ωB97M-V/SMD//B3LYP-D4 gives water attack on cluster-modeled SiGe (GeH₂(OH)-SiH₃) with Ge-Si bond rupture in aqueous solution (3 additional explicit water molecules, pure water, direct pathway without an adduct) (remark: this method missed its lab check; ωB97M-V's barriers for Ge and SiGe are far above those from measured etch rates) a ΔG‡(25 °C, largest rise from reactants or any earlier minimum) of 168.4 kJ/mol and a log₁₀(k_TST/s⁻¹) per bond (pure H₂O, 25 °C) of -16.7.

LC-ωPBE-D3(BJ)/SMD//B3LYP-D4 gives the aqueous cleavage of the Ge-H bond of GeH(GeH3)F-H (a cluster model of germanium) by OH⁻ (3 further explicit waters, etchant at 1 mol/L, associative path) (remark: this method missed its lab check; rough, as its top isn't a saddle; ωB97M-V's barriers for Ge and SiGe are far above those from measured etch rates) a ΔG‡(25 °C, largest rise from reactants or any earlier minimum) of 102.7 kJ/mol and a per-bond log10 TST rate (rate in s⁻¹) for 1 M etchant at T = 25 °C of -5.2.

DLPNO-CCSD(T)/CBS//B3LYP-D4 plus ωB97M-V/SMD solvation gives the nucleophilic cleavage by F⁻ of the Si–N bond in the Si(OH)₃-NHSiH₃ cluster model of Si3N4 in aqueous media (no further explicit waters, etchant at 1 mol/L, associative path) (remark: this method missed its lab check; with so few waters the separated reactants lie too high, so the etchant seems too reactive; ωB97M-V's Si-N barriers are far below those from measured etch rates) a ΔG‡(25 °C, largest rise from reactants or any earlier minimum) of 76.0 kJ/mol and a per-bond log10 TST rate (rate in s⁻¹) for 1 M etchant at T = 25 °C of -0.5.

DLPNO-CCSD(T)/CBS//B3LYP-D4 plus ωB97M-V/SMD solvation gives the splitting of the silicon model compound Si(OH)F₂-SiH₃ at the Si-Si bond by HF in water (with 3 extra explicit water molecules and 1 M etchant, via an associative route) (remark: this method missed its lab check) a ΔG‡(25 °C, largest rise from reactants or any earlier minimum) of 106.3 kJ/mol and a per-bond log10 TST rate (rate in s⁻¹) for 1 M etchant at T = 25 °C of -5.8.

PBE0-D3(BJ)/SMD//B3LYP-D4 gives H₃PO₄ attack on a Sn(OH)₃-OSn(OH)₃ cluster representing SnO₂ with Sn–O bond rupture in aqueous medium (explicit solvation by 3 further H2O, 1 mol dm⁻³ etchant, mechanism in which the metal first coordinates the new ligand) (remark: this method missed its lab check; rough, as its top isn't a saddle; the metal has fewer neighbors than in many solids, so may react far more easily than its film; the metal may hold too few waters; ωB97M-V's barriers on metals are below measured ones; forms with a further bridge, which can be much lower, were left out) a ΔG‡(25 °C, largest rise from reactants or any earlier minimum) of 35.9 kJ/mol and a per-bond log10 TST rate (rate in s⁻¹) for 1 M etchant at T = 25 °C of 6.5.

ωB97M-V/C-PCM//B3LYP-D4 predicts that the oxidation by aqueous HO₂⁻ of the Si-Si bond at a (100)-like Si(OH)F-Si edge site of the H-terminated Si10 cage model of silicon (3 extra explicit H2O, [etchant] = 1 M, multistep oxidation pathway) (remark: this method missed its lab check; rough, as its top isn't a saddle) has a ΔG‡(25 °C, largest rise from reactants or any earlier minimum) of 40.4 kJ/mol and a per-bond log10 TST rate (rate in s⁻¹) for 1 M etchant at T = 25 °C of 5.7.

ωB97M-V/C-PCM//B3LYP-D4 predicts that water attack in the aqueous phase that breaks the Si–Si bond of Si(OH)F-Si on a (100)-type edge of a ten-atom silicon cage passivated with hydrogen (3 additional explicit water molecules, pure water, direct pathway without an adduct) (remark: this method missed its lab check) has a ΔG‡(25 °C, largest rise from reactants or any earlier minimum) of 86.9 kJ/mol and a log₁₀(k_TST/s⁻¹) per bond (pure H₂O, 25 °C) of -2.4.

ωB97M-V/C-PCM//B3LYP-D4 gives the aqueous cleavage of the Si-O bond of Si(CH=CH2)(OH)2-OSiH3 (a cluster model of a low-k film or a silane's monolayer) by HF2⁻ (with 3 extra explicit water molecules and 1 M etchant, via an associative route) (remark: this method missed its lab check) a ΔG‡(25 °C, largest rise from reactants or any earlier minimum) of 55.0 kJ/mol and a per-bond log10 TST rate (rate in s⁻¹) for 1 M etchant at T = 25 °C of 3.2.

LC-ωPBE-D3(BJ)/SMD//B3LYP-D4 predicts that the aqueous oxidation of the Si-Si bond of SiH3-SiH3 (a cluster model of silicon) by HO2⁻ (3 addl. explicit H2O, 1 M etchant, alt. path (not lowest found), stepwise oxidation) (remark: this method missed its lab check) has a ΔG‡(25 °C, largest rise from reactants or any earlier minimum) of 84.7 kJ/mol.

ωB97M-V/C-PCM//B3LYP-D4 gives the aqueous oxidation of the Si-H bond of Si(OSiH3)3-H (a cluster model of silicon's native oxide) by H2O2 (3 extra explicit H2O, [etchant] = 1 M, multistep oxidation pathway) (remark: this method missed its lab check) a ΔG‡(25 °C, largest rise from reactants or any earlier minimum) of 134.0 kJ/mol and a per-bond log10 TST rate (rate in s⁻¹) for 1 M etchant at T = 25 °C of -10.7.

r²SCAN-D4/SMD//B3LYP-D4 predicts that Si–O cleavage by HF at Si(OH)₂-O in the Si(OH)₂O(SiH₂O)₂ ring (strained-SiO₂ cluster model, aqueous) (with 3 extra explicit water molecules and 1 M etchant, via an associative route) (remark: this method missed its lab check) has a ΔG‡(25 °C, largest rise from reactants or any earlier minimum) of 45.5 kJ/mol and a per-bond log10 TST rate (rate in s⁻¹) for 1 M etchant at T = 25 °C of 4.8.

ωB97M-V/C-PCM//B3LYP-D4 predicts that the aqueous cleavage of the Si-O bond of Si(OH)3-OCH3 (a cluster model of deposited SiO2) by acid hydrolysis with H3O⁺ (with 3 extra explicit water molecules and 1 M etchant, via an associative route) (remark: this method missed its lab check; probably too high, as the hydronium must stay beside the bond) has a ΔG‡(25 °C, largest rise from reactants or any earlier minimum) of 66.4 kJ/mol and a per-bond log10 TST rate (rate in s⁻¹) for 1 M etchant at T = 25 °C of 1.2.